First-principles data

AlCoY (space group P$\bar{6}$2m)
functional: r²SCAN
enthalpy of formation: -0.33 eV/atom

Ni$_2$Si$_3$W (space group Pmc2$_1$)
functional: r²SCAN
enthalpy of formation: -0.37 eV/atom

GeTaTi (space group P$\bar{6}$2m)
functional: r²SCAN
enthalpy of formation: -0.52 eV/atom

Pd$_2$Se$_3$Sn (space group P$\bar{3}$m1)
functional: r²SCAN
enthalpy of formation: -0.38 eV/atom

Sr2PdRhO6 (space group C2/m, No. 12)
functional: r²SCAN
enthalpy of formation: -1.70 eV/atom

Ag$_2$F$_8$SrZn (space group P$\bar{1}$)
functional: r²SCAN
enthalpy of formation: -2.32 eV/atom

LaSbTe (space group Pnma)
functional: r2SCAN+rVV10
enthalpy of formation: -1.47 eV/atom

AgNiZn$_2$ (space group P4/mmm)
functional: r²SCAN
enthalpy of formation: -0.14 eV/atom

C$_2$CuN$_7$Sr$_6$ (space group P2$_1$/c)
functional: r²SCAN
enthalpy of formation: -0.85 eV/atom

thiourea phase I (thiocarbamide)
functional: r2SCAN+rVV10
enthalpy of formation: -0.26 eV/atom

PSnZr$_2$ (space group R3m)
functional: r²SCAN
enthalpy of formation: -1.04 eV/atom

Cu$_2$HfPd (space group Pmmn)
functional: r²SCAN
enthalpy of formation: -0.39 eV/atom